Computed values

With r2SCAN meta-GGA, we obtain for the (101) surface of D023 HfAl3 in I4/mmm (ending in half a plane of Al over Al, Al, Al and Hf) a work function Φ of 4.35 eV.
Calculations on the (131) surface of hafnium niobium carbide (Hf₅NbC₆) in C2/m (top layer Hf₅NbC₆, then Hf₅NbC₆) with r2SCAN meta-GGA yield a work function Φ of 3.76 eV.
With r2SCAN meta-GGA, we obtain for the (010) surface of Ca2YGa8 in Immm (ending in Ca2YGa8 over Ca2YGa8) a work function Φ of 3.58 eV.
Calculations on the (100) surface of MgZrZnGa intermetallic in Pmmm (top layer MgZr, then ZnGa) with r2SCAN meta-GGA yield a work function Φ of 4.05 eV.